Simulation summary

orthorhombic Ag2BaGeS4 in I222, #23, (001) slab, 8.0 Å thick by r2SCAN meta-GGA → theoretical smallest direct gap 2.116 eV